Computed values

With HSE06 (relaxed in HSE06), we obtain for (O2)_i in a-InGaZnO4 (at a site beside a void where it rests at charge 0 as a triplet O2 molecule, with O bonded to Zn at 2.47 Å, and O bonded to In at 2.52 Å, In at 2.59 Å, Fermi level at the conduction band minimum, against O2 gas) (remark: a learned potential made the glass; not checked against measurements, and a related check on crystals missed; without dispersion; one site in one model) a formation energy (charge 0) of 1.31 eV and a formation energy (charge -2) of -0.31 eV.
With r2SCAN+rVV10, we obtain for the etch step PF3(g) → F (on 2 Zn) + PF2 (on 1 O and 1 Zn) (PF3 breaking its P-F bond) on bare wurtzite ZnO(10-10) (1.34 nm² cell) (remark: the saddle covers only a later part of the step) a change in the cell's outward dipole (at the transition state, from the surface before the step) of -0.29 e Å.